UMoSi in Pnma, (101) surface | r²SCAN | surface energy per unit area: 1.9 J/m2
trigonal HgAsO$_3$ in No. 162, (10-10)-oriented surface | r²SCAN | surface energy per unit area: 0.6 J/m2
monoclinic Bi$_8$NiAl$_7$(BO$_3$)$_{16}$ in No. 5, (2 0 1)-oriented surface | r²SCAN (remark: may be polar) | surface energy per unit area: 1.0 J/m2
hexagonal Sc$_3$CdC$_2$ in No. 194, (0001)-oriented surface | r²SCAN | surface energy per unit area: 0.7 J/m2
tetragonal NaBa$_{16}$Ag$_7$Sc$_8$O$_{32}$ in No. 139, (1 0 0)-oriented surface | r²SCAN | surface energy per unit area: 1.0 J/m2
tetragonal ordered Rb$_{0.25}$Na$_{0.75}$Li$_3$GeO$_4$ in No. 87, (1 0 0)-oriented surface | r²SCAN | surface energy per unit area: 1.0 J/m2
monoclinic Cu$_2$GeTeS$_2$ in No. 9, (1 1 -1)-oriented surface | r²SCAN | surface energy per unit area: 0.4 J/m2
ZnInGeAs3 in I-42d, (106) surface | r²SCAN+rVV10 | surface energy per unit area: 0.8 J/m2